Computed values

According to LDA on r2SCAN+rVV10 geometries, an unsupported (111) nanosheet comprising 6 cationic layers of orthorhombic Pca21-HfO2 (polar axis c, with 1 × (OH⁻ added on the positive face and H⁺ added on the negative face), doped with 1 Ti for Hf per 45 Å² cell, dopants in the outermost cation layer at the polarization's negative face) (remark: not checked against measurements) has a dopant formation energy with rutile TiO2 as source and monoclinic HfO2 as sink of 0.129 eV per Ti.

At the r2SCAN+rVV10 level, an unsupported (111) nanosheet comprising 6 cationic layers of orthorhombic Pca21-ZrO2 (polar axis c, with 1 × (OH⁻ added on the positive face and H⁺ added on the negative face), doped with 1 Ti for Zr per 46 Å² cell, dopants in the middle layers) (remark: not checked against measurements) shows a dopant formation energy with rutile TiO2 as source and monoclinic ZrO2 as sink of 0.437 eV per Ti.